{"formula": "GaN", "case": "complex formed by a fluorine dopant on a nitrogen site and a gallium vacancy, spin magnetic moments of 1 and 0 μB in charge states 0 and -1, respectively", "xc": "HSE06 + one-dimensional multiphonon theory", "remark": "other routes probably dominate; depends on where the coupling is taken; such values missed their lab check badly, and real capture can be far faster", "direct MPE electron capture cross section at 300 K (initial charge 0) [cm²]": 3.1e-23, "direct MPE electron capture cross section at 150 K (initial charge 0) [cm²]": 8.9e-24, "direct MPE electron capture cross section at 450 K (initial charge 0) [cm²]": 1.2e-22, "direct multiphonon rate coefficient for electron capture at T = 300 K into the defect with initial charge q = 0 [cm³/s]": 8e-16, "thermal activation energy of σ_n near 300 K, electron capture at q = 0 [eV]": 0.07}
{"formula": "HfO2", "sg": "Pca21", "case": "Ta on Hf's site, net spin 0 μB at charge +1 and 1 μB at charge 0", "xc": "DD-r²SCAN + one-dimensional multiphonon theory with HSE06 coupling", "remark": "other routes probably dominate; near or past the s-wave limit, so it only shows fast capture; such values missed their lab check badly, and real capture can be far faster", "direct MPE electron capture cross section at 300 K (initial charge +1) [cm²]": 3.4e-16}
{"formula": "4H-SiC", "sg": "P6_3mc", "case": "cobalt in an interstitial position, spin magnetic moments of 1 and 0 μB in charge states 0 and -1, respectively", "xc": "HSE06 + one-dimensional multiphonon theory", "remark": "one charge is never the lowest (negative U); other routes probably dominate; such values missed their lab check badly, and real capture can be far faster", "direct MPE electron capture cross section at 300 K (initial charge 0) [cm²]": 2.2e-18, "direct MPE electron capture cross section at 150 K (initial charge 0) [cm²]": 2.1e-18, "direct MPE electron capture cross section at 450 K (initial charge 0) [cm²]": 3.2e-18, "direct multiphonon rate coefficient for electron capture at T = 300 K into the defect with initial charge q = 0 [cm³/s]": 4.3e-11, "thermal activation energy of σ_n near 300 K, electron capture at q = 0 [eV]": 0.02}
{"formula": "β-Si3N4", "case": "oxygen in an interstitial position, net magnetization 1 μB (q = +1), 0 μB (q = 0), metastable geometry for q = 0", "xc": "HSE06 + one-dimensional multiphonon theory", "remark": "such values missed their lab check badly, and real capture can be far faster", "hole capture cross-section σ_p at 300 K via direct multiphonon emission, defect charge q = 0 before capture [cm²]": 9.9e-15, "hole capture cross-section σ_p at 150 K via direct multiphonon emission, defect charge q = 0 before capture [cm²]": 1.5e-14, "hole capture cross-section σ_p at 450 K via direct multiphonon emission, defect charge q = 0 before capture [cm²]": 7.5e-15, "hole capture coefficient C_p at 300 K by direct multiphonon capture, initial charge state 0 [cm³/s]": 1.1e-07, "E_a of the hole-capture cross-section σ_p(T) around 300 K (initial charge state q = 0) [eV]": -0.02}
{"formula": "Si", "case": "arsenic in an interstitial position, spin magnetic moments of 0 and 1 μB in charge states +3 and +2, respectively", "xc": "DD-r²SCAN + one-dimensional multiphonon theory with HSE06 coupling", "remark": "the same atoms are lower as another defect; it has rearranged away from the named sites; one charge is never the lowest (negative U); the carrier changes its orbital on the way; one vibration describes it poorly; such values missed their lab check badly, and real capture can be far faster", "hole capture cross-section σ_p at 300 K via direct multiphonon emission, defect charge q = +2 before capture [cm²]": 3.5e-19}
{"formula": "alpha-Al2O3", "case": "phosphorus dopant on an oxygen site, net magnetization 1 μB (q = +2), 0 μB (q = +1), metastable geometry for q = +1", "xc": "HISS + one-dimensional multiphonon theory with HSE06 coupling", "remark": "one charge is never the lowest (negative U); from an extrapolated curve; depends on where the coupling is taken; such values missed their lab check badly, and real capture can be far faster", "hole capture cross-section σ_p at 300 K via direct multiphonon emission, defect charge q = +1 before capture [cm²]": 1.7e-24}
{"formula": "InGaZnO4", "sg": "P2/m", "case": "rhodium dopant on a gallium site, ordered cations, spin moment of 1 μB in the +1 charge state and 2 μB in the 0 charge state", "xc": "HISS + one-dimensional multiphonon theory with HSE06 coupling", "remark": "such values missed their lab check badly, and real capture can be far faster", "direct MPE electron capture cross section at 300 K (initial charge +1) [cm²]": 3.5e-16, "hole capture cross-section σ_p at 300 K via direct multiphonon emission, defect charge q = 0 before capture [cm²]": 2.4e-17}